DFT results

When BiSbSTe2 in R3m is calculated with PBE+D3(BJ), the unit-cell parameter a is 4.194 angstrom, the unit cell dimension c is 29.02 angstrom, the ρ_calc is 6.963 g cm⁻³, the mean nearest-neighbour (NN) spacing is 2.964 angstrom and the average interlayer spacing is 9.674 angstrom.
When Ga2SeS in P-6m2 is calculated with PBEsol+D3(BJ), the E_form is -0.65 eV atom⁻¹.